First-principles data

With r2SCAN, we obtain for Ca3Y2C10 [C2/m] a calculated band gap of 0.00 eV.
As measured, YAlO3 (Pnma) has a thermal conductivity of 11 W/(m K) (orthorhombic, single crystal, 300 K, undoped). With Boltzmann equation in PET-MAD, on a structure that the potential relaxed and DFT didn't, we obtain for orthorhombic YAlO3 [No. 62] (temperature: 300) a mean lattice thermal conductivity at 300 K by the Boltzmann equation in a learned potential of 9.64 W/(m K), a mean lattice thermal conductivity with one isotope of each element at 300 K by the Boltzmann equation in a learned potential of 9.65 W/(m K), a mean width of the phonons, as a share of their frequency, at 300 K by the Boltzmann equation in a learned potential of 1.50 %, a share of the lattice thermal conductivity that is tunnelling between modes at 300 K by the Boltzmann equation in a learned potential of 6.00 %, a share of the heat-carrying phonons' scattering that is by four-phonon collisions at 300 K by the Boltzmann equation in a learned potential of 3.0 % and a free path beyond which half of the heat is carried at 300 K by the Boltzmann equation in a learned potential of 40.7 nm.